Computed values

formula & space group & method & static k value \\
\hline
Li4 O5 W1 & P-1, No. 2 & DFT-HSE06 & 21 \\